DFT results

| Crystal | Case | Theory | Remark | Result |
|---|---|---|---|---|
| F_i in a-In-Ga-Zn-O (In:Ga:Zn = 5:1:6) | at a site where it rests at charge -1 as a fluoride ion, with F bonded to Zn at 2.07 Å, Zn at 2.11 Å, In at 2.20 Å, Fermi level at the conduction band minimum, against ½F2 | HSE06 (relaxed in HSE06) | a learned potential made the glass; not checked against measurements; one site in one model | formation energy (charge -1) -3.18 eV |
| RhCl(PF3)(ads) on N-precovered Rh(111) with an N areal density of 6.0 × 10^14 cm⁻² | 1.01 nm² cell | rev-vdW-DF2 | this method missed its lab check on clean surfaces; the layer has a lower arrangement that the search missed | formation energy (against Rh(s), HCl(g), HF(g), PH3(g) and H2(g)) -2.85 eV; change in adsorption energy from the clean surface (positive if weaker) 0.35 eV |